Simulation summary

DFT (PBE) run on orthorhombic CNbTaTe(100) (Imm2, no. 44), 6.4 Å thick finished: D(E) averaged from about 0.2 eV below to about 0.2 eV above EF = 0.519 states/eV per atom
DFT-LDA run on TiMoN2 (P-6m2), (11-20) surface, 8.6 Å film finished: D(E) averaged from about 0.2 eV below to about 0.2 eV above EF = 0.671 states/eV per atom
DFT (PBE) run on Ta2NbSi6, (001) film, about 13 Å thick ({0001} on the underlying hexagonal axes) finished: D(E) averaged from about 0.2 eV below to about 0.2 eV above EF = 0.655 states/eV per atom
DFT (PBEsol) run on tetragonal BiHfPd(110) (I4mm, no. 107), 11.9 Å thick finished: D(E) averaged from about 0.2 eV below to about 0.2 eV above EF = 0.721 states/eV per atom